r2SCAN predicts that the 99Ru nuclear gamma resonance (NGR) spectrum of RuYLa$_{2}$ (Pnma, No. 62) has an isomer shift at Ru nuclei with respect to a metallic Ru absorber of 0.21 mm/s, a nuclear quadrupole coupling constant of ruthenium of 0.44 mm/s, a Ru-site V$_{zz}$ of 5.68 ×10²¹ V/m² and a quadrupole asymmetry parameter for ruthenium of 0.60. r2SCAN predicts that the 99Ru nuclear gamma resonance (NGR) spectrum of AlRuTi (Cmcm, No. 63) has an isomer shift at Ru nuclei with respect to a metallic Ru absorber of -0.22 mm/s, a nuclear quadrupole coupling constant of ruthenium of 0.05 mm/s, a Ru-site V$_{zz}$ of 0.63 ×10²¹ V/m² and a quadrupole asymmetry parameter for ruthenium of 0.18. r2SCAN gives the 99Ru nuclear gamma resonance (NGR) spectrum of RuRh$_{3}$Ba$_{8}$O$_{16}$ (I4/mmm, No. 139) an isomer shift at Ru nuclei with respect to a metallic Ru absorber of -0.12 mm/s, a nuclear quadrupole coupling constant of ruthenium of -0.42 mm/s, a Ru-site V$_{zz}$ of -5.37 ×10²¹ V/m² and a quadrupole asymmetry parameter for ruthenium of 0.00. r2SCAN gives the 99Ru nuclear gamma resonance (NGR) spectrum of Ru$_{3}$S$_{8}$ (R$\bar{3}$, No. 148) an isomer shift at Ru nuclei with respect to a metallic Ru absorber of -0.43 mm/s, a nuclear quadrupole coupling constant of ruthenium of 0.30 mm/s, a Ru-site V$_{zz}$ of 3.92 ×10²¹ V/m² and a quadrupole asymmetry parameter for ruthenium of 0.38. r²SCAN+rVV10 predicts that the 99Ru nuclear gamma resonance (NGR) spectrum of C$_{7}$H$_{7}$Cl$_{5}$Ru (P$\bar{1}$, No. 2) has an isomer shift at Ru nuclei with respect to a metallic Ru absorber of -0.65 mm/s, a nuclear quadrupole coupling constant of ruthenium of 0.67 mm/s, a Ru-site V$_{zz}$ of 8.62 ×10²¹ V/m² and a quadrupole asymmetry parameter for ruthenium of 0.98. r2SCAN gives the 99Ru nuclear gamma resonance (NGR) spectrum of Ru$_{2}$PrP$_{2}$ (I4/mmm, No. 139) an isomer shift at Ru nuclei with respect to a metallic Ru absorber of -0.42 mm/s, a nuclear quadrupole coupling constant of ruthenium of 0.23 mm/s, a Ru-site V$_{zz}$ of 2.98 ×10²¹ V/m² and a quadrupole asymmetry parameter for ruthenium of 0.00. r2SCAN predicts that the 99Ru nuclear gamma resonance (NGR) spectrum of Pt$_{3}$Rh$_{3}$Ru$_{2}$ (Immm, No. 71) has an isomer shift at Ru nuclei with respect to a metallic Ru absorber of -0.13 mm/s, a nuclear quadrupole coupling constant of ruthenium of -0.14 mm/s, a Ru-site V$_{zz}$ of -1.74 ×10²¹ V/m² and a quadrupole asymmetry parameter for ruthenium of 0.04. r2SCAN predicts that the 99Ru Mössbauer spectrum of La6NiRu2 (C2/m) has an isomer shift at Ru nuclei with respect to a metallic Ru absorber of 0.35 mm/s, a nuclear quadrupole coupling constant of ruthenium of -0.34 mm/s, a Ru-site V$_{zz}$ of -4.44 ×10²¹ V/m² and a quadrupole asymmetry parameter for ruthenium of 0.48. r²SCAN+rVV10 gives the 99Ru nuclear gamma resonance (NGR) spectrum of RuAgLiBr$_{6}$ (P$\bar{3}$1c, No. 163) an isomer shift at Ru nuclei with respect to a metallic Ru absorber of -0.55 mm/s, a nuclear quadrupole coupling constant of ruthenium of 0.69 mm/s, a Ru-site V$_{zz}$ of 8.96 ×10²¹ V/m² and a quadrupole asymmetry parameter for ruthenium of 0.00. r2SCAN gives the 99Ru nuclear gamma resonance (NGR) spectrum of RuY$_{2}$ (I4/mcm, No. 140) an isomer shift at Ru nuclei with respect to a metallic Ru absorber of 0.12 mm/s, a nuclear quadrupole coupling constant of ruthenium of -1.09 mm/s, a Ru-site V$_{zz}$ of -14.0 ×10²¹ V/m² and a quadrupole asymmetry parameter for ruthenium of 0.00. r2SCAN predicts that the 99Ru nuclear gamma resonance (NGR) spectrum of RuAg$_{2}$Sr$_{2}$O$_{6}$ (C2/m, No. 12) has an isomer shift at Ru nuclei with respect to a metallic Ru absorber of 0.22 mm/s, a nuclear quadrupole coupling constant of ruthenium of 1.07 mm/s, a Ru-site V$_{zz}$ of 13.8 ×10²¹ V/m² and a quadrupole asymmetry parameter for ruthenium of 0.69. r2SCAN gives the 99Ru Mössbauer spectrum of BaCa2LaRu (P4/mmm) an isomer shift at Ru nuclei with respect to a metallic Ru absorber of -0.23 mm/s, a nuclear quadrupole coupling constant of ruthenium of 0.87 mm/s, a Ru-site V$_{zz}$ of 11.2 ×10²¹ V/m² and a quadrupole asymmetry parameter for ruthenium of 0.00. r2SCAN gives the 99Ru nuclear gamma resonance (NGR) spectrum of RuCo$_{2}$YC (P4/mmm, No. 123) an isomer shift at Ru nuclei with respect to a metallic Ru absorber of -0.24 mm/s, a nuclear quadrupole coupling constant of ruthenium of -0.59 mm/s, a Ru-site V$_{zz}$ of -7.62 ×10²¹ V/m² and a quadrupole asymmetry parameter for ruthenium of 0.00. r2SCAN predicts that the 99Ru nuclear gamma resonance (NGR) spectrum of RuMnGe (P$\bar{6}$2m, No. 189) has an isomer shift at Ru nuclei with respect to a metallic Ru absorber of -0.50 mm/s, a nuclear quadrupole coupling constant of ruthenium of -0.28 mm/s, a Ru-site V$_{zz}$ of -3.59 ×10²¹ V/m² and a quadrupole asymmetry parameter for ruthenium of 0.12. r2SCAN predicts that the 99Ru nuclear gamma resonance (NGR) spectrum of RuTi$_{3}$Se$_{6}$ (R$\bar{3}$, No. 148) has an isomer shift at Ru nuclei with respect to a metallic Ru absorber of -0.74 mm/s, a nuclear quadrupole coupling constant of ruthenium of 0.12 mm/s, a Ru-site V$_{zz}$ of 1.51 ×10²¹ V/m² and a quadrupole asymmetry parameter for ruthenium of 0.00. r2SCAN gives the 99Ru Mössbauer spectrum of La5Ru2Au (I4/mcm) an isomer shift at Ru nuclei with respect to a metallic Ru absorber of 0.19 mm/s, a nuclear quadrupole coupling constant of ruthenium of -0.32 mm/s, a Ru-site V$_{zz}$ of -4.15 ×10²¹ V/m² and a quadrupole asymmetry parameter for ruthenium of 0.43.